{"formula": "cubic yttrium(III) oxide", "case": "diffusion of interstitial K, path: the lowest for long-range travel, charge +1", "xc": "PBEsol", "remark": "not checked against measurements", "lowest principal component of the activation elastic dipole tensor, transition state minus the orientation average of the ground state (positive if the crystal expands) [eV]": -3.4, "intermediate principal value of the saddle-point elastic dipole tensor relative to the orientation-averaged ground state (positive = expansive) [eV]": 5.8, "max. principal value of the migration dipole tensor, transition state minus orientational average of the ground state (> 0 for expansion) [eV]": 11.8}